Compound; Space group; Case; Method; Remark; Work function Φ [eV]; experiment
MgYPt4Al2; R-3m; (11-20) surface, 8.6 Å film; GGA-PBEsol; -; 4.43; -
orthorhombic Ca2Au2Cu; Immm; (100)-oriented surface, 6.3 Å thick layer; GGA-PBEsol; -; 3.46; -
tetragonal Sc3Se; I-4; (110)-oriented surface, 7.8 Å thick layer; GGA-PBEsol; doubtful: the result may have an error that comes from the set-up or the analysis; 2.97; -
tetragonal MoCu4; I4/mmm; (110)-oriented surface, 7.2 Å thick layer; HSE; -; 4.22; -
Co2PtPd; P4/nmm; (100) surface, 5.3 Å film; HSE; doubtful; 4.70; -
rhombohedral RuNiCu2; R3m; (11-20)-oriented surface, 5.1 Å thick layer; GGA-PBEsol; -; 4.51; -
MoPt2Cu; P4/mmm; (110) surface, 5.8 Å film; HSE; -; 4.90; -
tetragonal platinum; I4/mmm; (110)-oriented surface, 7.1 Å thick layer; HSE; doubtful; 5.90; Pt (Fm-3m): work function 5.84 eV (single crystal, (110) face, field emission)
trigonal PdNiIn2Bi; P3m1; (11-20)-oriented surface, 8.9 Å thick layer; HSE; -; 4.26; -
trigonal Rh3NiAl6; P3m1; (11-20)-oriented surface, 4.1 Å thick layer; GGA-PBEsol; -; 4.64; -
rhombohedral YScN2; R-3m; (10-10)-oriented surface, 6.7 Å thick layer; GGA-PBEsol; doubtful; 3.33; -
Sb2STe2; -; Bi substituting for Te (site 1 of 4) in a sheet, 1 in 8; HSE; doubtful; 5.14; -